HISS gives Y_Hf in monoclinic HfO2 (net spin 2 μB at charge +1 and 1 μB at charge 0) (remark: the same atoms are lower as another defect; such values missed their lab check) a ħω_eff, charge state q = +1, along the +1/0 configuration coordinate of 26 meV, an E_rel (q = 0, from the q = +1 geometry) of 1.30 eV, a dimensionless Huang–Rhys coupling constant S for the defect relaxing in charge state 0 from its charge +1 geometry of 40 and a ħω_eff, charge state q = 0, along the +1/0 configuration coordinate of 28 meV.

r²SCAN gives the (v_Si–v_N) defect complex in β-N4Si3 (on the N site with 3 Si neighbours at a mean 1.73 Å, net spin 3 μB at charge +2 and 2 μB at charge +1) (remark: the same atoms are lower as another defect; the spin is unsure; one charge would lose its carrier to a band; such values missed their lab check) a ħω_eff, charge state q = +2, along the +2/+1 configuration coordinate of 50 meV, an E_rel (q = +1, from the q = +2 geometry) of 0.55 eV, a dimensionless Huang–Rhys coupling constant S for the defect relaxing in charge state +1 from its charge +2 geometry of 8.3, a ħω_eff, charge state q = +1, along the +2/+1 configuration coordinate of 51 meV and a PL band width W(0 K) for electron capture by the +2 state of 0.46 eV.